DFT results

We ran ωB97M-V//ωB97X-D3(BJ) on gaseous RuO3F2 (name: difluorotrioxoruthenium) (remark: not checked against measurements; spin-contaminated) and found that its vertical ionization energy is 13.07 eV and its anion vertical detachment energy is 5.35 eV.
When gaseous HfOBr (name: bromooxohafnium) is calculated with r2SCAN-D4//ωB97X-D3(BJ) (remark: not checked against measurements), the vertical ionization energy is 7.75 eV, the adiabatic ionization energy is 7.62 eV, the vertical electron affinity is 1.63 eV, the adiabatic electron affinity is 1.67 eV and the anion vertical detachment energy is 1.79 eV.
We ran PBE0-D3(BJ)//ωB97X-D3(BJ) on gaseous InH2Me (name: dihydrido(methyl)indium) (remark: not checked against measurements) and found that its vertical ionization energy is 9.64 eV, its adiabatic ionization energy is 8.61 eV, its vertical electron affinity is 0.16 eV, its adiabatic electron affinity is 0.43 eV and its anion vertical detachment energy is 1.06 eV.
When gaseous Rh(acac)2 (name: bis(acetylacetonato)rhodium) is calculated with B2GP-PLYP-D3(BJ)//ωB97X-D3(BJ) (remark: not checked against measurements), the vertical ionization energy is 7.67 eV, the vertical electron affinity is 1.66 eV, the adiabatic electron affinity is 1.67 eV and the anion vertical detachment energy is 1.72 eV.
When gaseous TiHF2 (name: difluorohydridotitanium) is calculated with r2SCAN-D4//ωB97X-D3(BJ) (remark: not checked against measurements), the vertical ionization energy is 9.12 eV, the adiabatic ionization energy is 8.72 eV, the vertical electron affinity is 0.91 eV, the adiabatic electron affinity is 1.06 eV and the anion vertical detachment energy is 1.36 eV.
When gaseous SnEt2Cl (name: chlorodiethyltin) is calculated with B2GP-PLYP-D3(BJ)//ωB97X-D3(BJ) (remark: not checked against measurements), the vertical ionization energy is 7.61 eV, the adiabatic ionization energy is 6.72 eV, the vertical electron affinity is 1.62 eV, the adiabatic electron affinity is 2.28 eV and the anion vertical detachment energy is 2.68 eV.
When gaseous HfCl3(NH2) (name: amidotrichlorohafnium) is calculated with r2SCAN-D4//ωB97X-D3(BJ) (remark: not checked against measurements), the vertical ionization energy is 9.99 eV, the adiabatic ionization energy is 9.64 eV, the vertical electron affinity is 0.17 eV, the adiabatic electron affinity is 0.65 eV and the anion vertical detachment energy is 2.18 eV.
When gaseous SiF3(NEtMe) (name: (ethylmethylamino)trifluorosilane) is calculated with CCSD(T)//ωB97X-D3(BJ) (remark: not checked against measurements), the vertical ionization energy is 9.51 eV and the adiabatic ionization energy is 8.88 eV.
We ran r2SCAN-D4//ωB97X-D3(BJ) on gaseous HfCl(NMe2)2 (name: chlorobis(dimethylamido)hafnium) (remark: not checked against measurements) and found that its vertical ionization energy is 6.22 eV, its adiabatic ionization energy is 5.99 eV, its vertical electron affinity is 0.25 eV, its adiabatic electron affinity is 0.30 eV and its anion vertical detachment energy is 0.47 eV.
When gaseous Ti(NEtMe)3 (name: tris(ethylmethylamido)titanium) is calculated with B2GP-PLYP-D3(BJ)//ωB97X-D3(BJ) (remark: not checked against measurements), the vertical ionization energy is 5.46 eV, the adiabatic ionization energy (the cation is rearranged) is 4.91 eV, the adiabatic electron affinity is 0.05 eV and the anion vertical detachment energy is 0.44 eV.
We ran PBE0-D3(BJ)//ωB97X-D3(BJ) on gaseous ZnEt(tBu) (name: (tert-butyl)(ethyl)zinc) and found that its vertical ionization energy is 7.91 eV.
When gaseous SeOBr2 (name: dibromooxoselenium) is calculated with B2GP-PLYP-D3(BJ)//ωB97X-D3(BJ) (remark: not checked against measurements), the vertical ionization energy is 10.74 eV, the adiabatic ionization energy is 10.59 eV, the vertical electron affinity is 1.32 eV, the adiabatic electron affinity is 2.92 eV and the anion vertical detachment energy is 4.20 eV.
We ran B2GP-PLYP-D3(BJ)//ωB97X-D3(BJ) on gaseous SnH3 (name: tin trihydride) (remark: not checked against measurements) and found that its vertical ionization energy is 8.36 eV, its adiabatic ionization energy is 7.56 eV, its vertical electron affinity is 1.26 eV, its adiabatic electron affinity is 1.82 eV and its anion vertical detachment energy is 2.28 eV.
We ran PBE0-D3(BJ)//ωB97X-D3(BJ) on gaseous CrO2Br (name: bromodioxochromium) (remark: not checked against measurements; the double hybrid and the other functionals disagree) and found that its vertical ionization energy is 10.82 eV.
We ran PBE0-D3(BJ)//ωB97X-D3(BJ) on gaseous CrH2 (name: chromium dihydride) (remark: not checked against measurements) and found that its vertical ionization energy is 8.80 eV, its adiabatic ionization energy (the cation is rearranged) is 6.42 eV, its vertical electron affinity is 0.54 eV, its adiabatic electron affinity is 1.31 eV and its anion vertical detachment energy is 1.78 eV.
When gaseous ZrCp2Me (name: bis(cyclopentadienyl)(methyl)zirconium) is calculated with B2GP-PLYP-D3(BJ)//ωB97X-D3(BJ) (remark: not checked against measurements), the vertical ionization energy is 5.68 eV and the adiabatic ionization energy is 5.65 eV.
When gaseous RhCl2(OH) (name: dichloro(hydroxo)rhodium) is calculated with r2SCAN-D4//ωB97X-D3(BJ) (remark: not checked against measurements; a ground state's spin is unsure), the vertical ionization energy is 9.38 eV, the adiabatic ionization energy is 9.40 eV, the vertical electron affinity is 2.27 eV and the adiabatic electron affinity is 3.34 eV.
When gaseous AuCl(NH3) (name: amminechlorogold) is calculated with r2SCAN-D4//ωB97X-D3(BJ) (remark: not checked against measurements), the vertical ionization energy is 8.97 eV, the adiabatic ionization energy is 8.90 eV, the vertical electron affinity is 0.45 eV, the adiabatic electron affinity (the anion is in loosely held pieces) is 0.49 eV and the anion vertical detachment energy (the anion is in loosely held pieces) is 2.77 eV.
When gaseous Al(MeCp)Me2 (name: dimethyl(methylcyclopentadienyl)aluminium) is calculated with ωB97M-V//ωB97X-D3(BJ) (remark: not checked against measurements), the vertical ionization energy is 7.95 eV and the adiabatic ionization energy is 7.64 eV.
We ran PBE0-D3(BJ)//ωB97X-D3(BJ) on gaseous WO2S (name: dioxosulfidotungsten) (remark: not checked against measurements) and found that its vertical ionization energy is 9.83 eV, its adiabatic ionization energy is 9.55 eV, its vertical electron affinity is 3.36 eV, its adiabatic electron affinity is 3.59 eV and its anion vertical detachment energy is 4.17 eV.
When gaseous NbI2 (name: niobium diiodide) is calculated with B2GP-PLYP-D3(BJ)//ωB97X-D3(BJ) (remark: not checked against measurements), the vertical ionization energy is 7.92 eV, the adiabatic ionization energy is 7.50 eV and the adiabatic electron affinity is 1.88 eV.
We ran B2GP-PLYP-D3(BJ)//ωB97X-D3(BJ) on gaseous SiBr(NMe2) (name: bromo(dimethylamido)silicon) (remark: not checked against measurements) and found that its vertical ionization energy is 8.83 eV, its adiabatic ionization energy is 8.35 eV, its adiabatic electron affinity is 0.38 eV and its anion vertical detachment energy is 1.26 eV.
When gaseous TiPhCl3 (name: trichloro(phenyl)titanium) is calculated with r2SCAN-D4//ωB97X-D3(BJ) (remark: not checked against measurements), the vertical ionization energy is 9.31 eV, the adiabatic ionization energy is 8.86 eV, the vertical electron affinity is 1.73 eV, the adiabatic electron affinity is 2.13 eV and the anion vertical detachment energy is 2.42 eV.
When gaseous CoCl2(PH3) (name: dichloro(phosphine)cobalt) is calculated with CCSD(T)//ωB97X-D3(BJ) (remark: not checked against measurements), the vertical ionization energy is 9.40 eV, the vertical electron affinity is 1.92 eV, the adiabatic electron affinity is 2.17 eV and the anion vertical detachment energy is 2.53 eV.